Simulation summary

With TASK, we obtain for nitrogen substituting for oxygen near the interface of amorphous Al2O3 on amorphous In3GaZn2O8 (site in the amorphous In3GaZn2O8 film, 2.4 Å off interface 1, bonds to 2 gallium and 1 zinc) (remark: one site in one model; shallow levels aren't counted; includes a wider rearrangement of the stack; a more oxidized form may be more stable; its depth differs with its charge) a stable charge with the Fermi level at the VBM of amorphous In3GaZn2O8 of 5 e and a stable charge with the Fermi level at the CBM of amorphous In3GaZn2O8 of -1 e.
Calculations on zinc substituting for hafnium near the interface of amorphous HfO2 on amorphous In3GaZn2O8 (within a-HfO2, 5.4 Å beyond interface 1, first shell of 6 O) with DFT (r2SCAN) (remark: one site in one model; shallow levels aren't counted) yield a stable charge with the Fermi level at the VBM of amorphous In3GaZn2O8 of 0.00 e and a stable charge with the Fermi level at the CBM of amorphous In3GaZn2O8 of -2 e.